First-principles data

crystal  system  functional  remark  result
pristine NiSi(010) in the Pnma setting with b as the smallest lattice parameter  surface Ni atom (bonded to H and 5 Si, and to Si of the adsorbate; 0.2 Å above the adsorbate-free surface's top heavy atom) beside intact adsorbed SiH3(NEt2), coverage 0.89 per nm²  r²SCAN+rVV10  the thin slab distorts; the surface is metastable, as it has a lower form  Ni–H bond length 1.59 Å; d_min(Ni–Si) 2.36 Å; longest Ni–Si bond 2.64 Å; interatomic distance of the Ni-Si bond (substrate to adsorbate) 2.26 Å
a-InZnO (In:Zn = 1:5)  O vacancy (charge +1; the missing O was bonded to 1 In and 3 Zn; nearest metals Zn at 1.7 Å, Zn at 2.3 Å, Zn at 2.4 Å, In at 2.6 Å and Zn at 3.3 Å)  HSE  not checked against measurements; a learned potential made the glass  relative energy referenced to the average of the two adjacent charge states (if positive, not stable at any Fermi level) 1.28 eV
amorphous HfO2 between TiN(001) electrodes  O atom (bonded to 3 Hf at 2.04 to 2.13 Å; 2.0 Å from the defect's centre; 3.5 Å into the amorphous HfO2 from the electrode's outer plane) at interstitial H (1.6 Å into the amorphous HfO2 from the electrode's outer plane) in a stack  LAK ΔSCF on r²SCAN geometries  atoms' shifts narrowly missed their lab check; one small model of the interface; the stack has a lower, rebuilt form; includes a wider rearrangement of the stack; atoms move off their sites; the shift's zero is unsure by a few tenths of an eV  O 1s binding energy minus its average over sites 3 to 5.5 Å from the metal in amorphous HfO2 without the defect -0.34 eV
otherwise hydrogen-terminated Si(110) surface  band of the symmetric Sn-Cl stretch of Cl bonded to Sn (mixed with the motion of the slab's own bonds; 2 modes per cell) at the reacting site after the step SnCl4(g) → SnCl3* + Cl* (at two bonded surface atoms (bare Si and bare Si)), 1.3 nm² cell  rev-vdW-DF2  the product may have lower forms  mean internuclear distance r of the bonds taking part in the stretch 2.368 Å
surface reaction Mo(NH3)(PF3)3(ads) → Mo(NH3)(PF3)2(ads) + PF3(ads) on Mo/N-terminated β-Mo2N(001)  -  RPBE//rev-vdW-DF2  a lower path, on which other bonds change too, may exist; only an estimate, as no saddle converged  activation energy from the adsorbed reactant 0.37 eV
an extra Rh atom in amorphous Al3O3N  Fermi level at mid-gap  PBEsol on r²SCAN geometries  not checked against measurements; a learned potential made the glass  charge state with the lowest formation energy 1 e
a-InGaO (In:Ga = 1:5)  Ga atom (bonded to 4 O at 1.79 to 1.88 Å), defect-free, quenched sample 6  LAK on r²SCAN geometries  such values missed their lab check; a learned potential made the glass  ⁷¹Ga quadrupolar coupling constant C_Q -14.8 MHz
AlN(10-10):OH,H (OH on each top Al, H on each top N)  recoil ejection of Al from the surface, kick along the outward normal to the Al atom, which has 4 Al-N bonds to the surface and lies 3.09 Å below the highest atom, 0.93 nm² cell at 0 K  r²SCAN  -  ⟨d(Al-N)⟩ to the surface before the kick 1.88 Å; Bader charge on the kicked Al atom before the kick 2.40 e; pre-recoil average Bader net charge of the nitrogen atoms bonded to it -2.23 e